DFT results

The reaction AlMe2(OiPr) → AlC4H10O* + CH3* (AlMe2(OiPr) = isopropoxodimethylaluminium) at a full inhibitor layer of aniline (bound by aniline → C6H6N* + ½ H2; 2.7 per nm²) on W(110) (clean surface) (1.48 nm² cell, gas at 10 Pa) was studied in transition-state theory on optB88-vdW//r2SCAN+rVV10 (remark: not checked against measurements; an unconfirmed saddle; the inhibitors move aside, over an unknown barrier; the product can fall back, so it assumes a further step that takes 1 s; the top may be a constrained point on the way into the layer; with estimated vibrations), where its log10 of the net rate per site in s⁻¹, ignoring competing reactions (150 °C) equals -12.2, its log10 of the net rate per site in s⁻¹, ignoring competing reactions (250 °C) equals -12.6 and its log10 of the net rate per site in s⁻¹, ignoring competing reactions (350 °C) equals -13.1.
The reaction [C2H3O2]* + HfCp(OMe)3 → OMe* + [C2H3O2]Hf(C5H5)(OMe)2* (HfCp(OMe)3 = (cyclopentadienyl)trimethoxohafnium) at a full inhibitor layer of acetic acid (bound by AcOH + OH* → C2H3O2* + H2O; 6.7 per nm²), less one molecule per cell, on amorphous HfO₂ with 6.7×10¹⁴ OH/cm² (1.19 nm² cell, gas at 10 Pa) was studied in transition-state theory on optB88-vdW//r2SCAN+rVV10 (remark: not checked against measurements; a higher saddle may lie on the way; an unconfirmed saddle; one patch of a glass that a learned potential made; with estimated vibrations), where its log10 of the net rate per site in s⁻¹, ignoring competing reactions (150 °C) equals -10.5, its log10 of the net rate per site in s⁻¹, ignoring competing reactions (250 °C) equals -9.9 and its log10 of the net rate per site in s⁻¹, ignoring competing reactions (350 °C) equals -9.6.
The reaction OMe* + MoOCl4 → Cl* + MoOCl3(OMe) on α-cristobalite SiO₂(101) with a surface OCH₃ density of 4.9 nm⁻² (1.63 nm² cell, gas at 10 Pa) was studied in transition-state theory on rev-vdW-DF2//r2SCAN+rVV10 (remark: this method missed its lab check on sticking probabilities), where its log10 of the net rate per site in s⁻¹, ignoring competing reactions (150 °C) equals -11.4, its log10 of the net rate per site in s⁻¹, ignoring competing reactions (250 °C) equals -9.5, its log10 of the net rate per site in s⁻¹, ignoring competing reactions (350 °C) equals -8.2 and its log10 of the net rate per site in s⁻¹, ignoring competing reactions (450 °C) equals -7.3.
Within transition-state theory on rev-vdW-DF2//r2SCAN+rVV10, the reaction RuCpEt(CO)2 → Ru(C5H5)(CO)2* + Et* (RuCpEt(CO)2 = dicarbonyl(cyclopentadienyl)(ethyl)ruthenium) at a full inhibitor layer of acetic acid (bound by AcOH → C2H3O2* + ½ H2; 5.6 per nm²) on bare TiN(100) (1.78 nm² cell, gas at 10 Pa) (remark: not checked against measurements; a product has no bond to the surface, and might desorb; an unconfirmed saddle; other bonds change too; the product can fall back, so it assumes a further step that takes 1 s; with estimated vibrations) is found to have a log10 of the net rate per site in s⁻¹, ignoring competing reactions (150 °C) of -33.7, a log10 of the net rate per site in s⁻¹, ignoring competing reactions (250 °C) of -30.1 and a log10 of the net rate per site in s⁻¹, ignoring competing reactions (350 °C) of -27.6.
Within transition-state theory on rev-vdW-DF2//r2SCAN+rVV10, the reaction Si2Cl6 → Si(SiCl3)Cl2* + Cl* at a full inhibitor layer of aniline (bound by aniline → C6H6N* + ½ H2; 5.4 per nm²), less one molecule per cell, on Cu(111) (clean surface) (1.48 nm² cell, gas at 10 Pa) (remark: not checked against measurements; the product can fall back, so it assumes a further step that takes 1 s; with estimated vibrations) is found to have a log10 of the net rate per site in s⁻¹, ignoring competing reactions (250 °C) of -16.0, a log10 of the net rate per site in s⁻¹, ignoring competing reactions (400 °C) of -12.4 and a log10 of the net rate per site in s⁻¹, ignoring competing reactions (550 °C) of -10.9.
The reaction Ru(EtCp)2 → C14H17Ru* + H* (by C-H scission; Ru(EtCp)2 = bis(ethylcyclopentadienyl)ruthenium) at a full inhibitor layer of ethanol (bound by EtOH + OH* → C2H5O* + H2O; 3.4 per nm²), less one molecule per cell, on Mo native oxide, modeled as a-MoO₃ with 4.1 OH/nm² (1.46 nm² cell, gas at 10 Pa) was studied in transition-state theory on r2SCAN+rVV10 (remark: not checked against measurements; from a constrained structure, not a true saddle; its electronic state is in doubt; one patch of a glass that a learned potential made; the adsorbed precursor is ionized, so this holds only at about one per cell; the product can fall back, so it assumes a further step that takes 1 s; with estimated vibrations), where its log10 of the net rate per site in s⁻¹, ignoring competing reactions (150 °C) equals -3.1, its log10 of the net rate per site in s⁻¹, ignoring competing reactions (250 °C) equals -2.7 and its log10 of the net rate per site in s⁻¹, ignoring competing reactions (350 °C) equals -3.8.
Within transition-state theory on optB88-vdW//r2SCAN+rVV10, the reaction C5H7N2* + H2O → IMe + OH* at a full inhibitor layer of 1,3-dimethylimidazol-2-ylidene (bound by IMe → C5H7N2* + ½ H2; 3.8 per nm²) on Ru(0001) (clean surface) (1.57 nm² cell, gas at 10 Pa) (remark: r2SCAN+rVV10 missed its lab check on layers' densities and losses; may be too slow, as its settled product isn't used; the loss may only thin the layer; with estimated vibrations) is found to have a log10 of the net rate per site in s⁻¹, ignoring competing reactions (150 °C) of -15.3, a log10 of the net rate per site in s⁻¹, ignoring competing reactions (250 °C) of -10.8, a log10 of the net rate per site in s⁻¹, ignoring competing reactions (350 °C) of -7.8 and a log10 of the net rate per site in s⁻¹, ignoring competing reactions (450 °C) of -5.8.